Simulation summary

PBE0-D3(BJ) predicts that gaseous ScCl3(C2H4) has a molecular dipole of 4.12 D, a HOMO energy, E_HOMO of -8.84 eV, a calculated E_LUMO − E_HOMO of 5.99 eV, a zero-point vibrational energy (ZPVE) of 149.0 kJ/mol, a S°(298 K) of 422 J/(mol K) and a harmonic vibrational frequency of the most intense IR band of 459 cm⁻¹.
ωB97M-V without VV10//ωB97X-D3(BJ) gives gaseous SnCl2(NEtMe) (name: dichloro(ethylmethylamido)tin) a μ_tot of 5.99 D.
ωB97X-D3(BJ) gives gaseous CoH(SiH3)(CO)3 a μ_tot of 0.39 D.
ωB97M-V without VV10//ωB97X-D3(BJ) gives gaseous InF3(PMe3) (name: trifluoro(trimethylphosphine)indium) a μ_tot of 9.27 D.
ωB97M-V without VV10//ωB97X-D3(BJ) gives gaseous SnH3(NHtBu) (name: (tert-butylamido)trihydridotin) a μ_tot of 0.78 D.
PBE0-D3(BJ) predicts that gaseous Nb(NtBu)(NEtMe)3 has a molecular dipole of 0.97 D, a HOMO energy, E_HOMO of -5.58 eV, a calculated E_LUMO − E_HOMO of 5.32 eV, a zero-point vibrational energy (ZPVE) of 1198.8 kJ/mol, a S°(298 K) of 727 J/(mol K) and a harmonic vibrational frequency of the most intense IR band of 2977 cm⁻¹.
rev-vdW-DF2 predicts that gaseous Ru(C12H13)(C5Me5) (C12H13 has SMILES CC1(C)C=CC=C2C=CC=C[C-]21) (from the crystal with space group P21/c, 4 formula units per primitive cell) has a total dipole moment μ_tot of 1.85 D and a Ru-C bond length (avg.) of 2.205 angstrom.
scalar-relativistic r2SCAN predicts that the P + Ga system (two neutral atoms in free space) (lowest state identified, negative values mean the gallium end is negative) has a μ at 0.2 Å separation of 0.13 D, a μ at 0.25 Å separation of -0.05 D, a μ at 0.3 Å separation of -3.77 D, a μ at 0.35 Å separation of -3.82 D, a μ at 0.4 Å separation of -3.69 D and a μ at 0.45 Å separation of -0.02 D.
scalar-relativistic r2SCAN predicts that the B + Ir system (two neutral atoms in free space) (lowest state identified, negative values mean the iridium end is negative) has a μ at 0.5 Å separation of -3.01 D, a μ at 0.6 Å separation of -2.78 D, a μ at 0.7 Å separation of -2.68 D, a μ at 0.8 Å separation of -0.75 D, a μ at 0.9 Å separation of 0.23 D and a μ at 1 Å separation of 1.21 D.
ωB97M-V without VV10//ωB97X-D3(BJ) gives gaseous InF(OH)2 (name: fluorodihydroxoindium) a μ_tot of 0.11 D.
ωB97M-V without VV10//ωB97X-D3(BJ) predicts that gaseous LaMe (name: methyllanthanum) has a μ_tot of 1.34 D.
ωB97M-V without VV10//ωB97X-D3(BJ) gives gaseous Si2Me6 (name: hexamethyldisilane) a μ_tot of 0.00 D.